Calculated properties

one-shot HSE06 on r2SCAN+rVV10 orbitals and geometries gives a free-standing (001) slab of antipolar orthorhombic (Pbca) ZrO2 with 6 cation layers (indices referred to a 10.1 × 5.3 × 5.1 Å cell, clean surfaces, 2 Al substituting for Zr and 1 O vacancy per 53 Å² surface cell, dopants in the second cation layer from the surface) (remark: not checked against measurements; includes a lasting rearrangement of the host) a dopant solution energy with corundum Al2O3 and monoclinic ZrO2 as reservoirs of 0.368 eV per Al.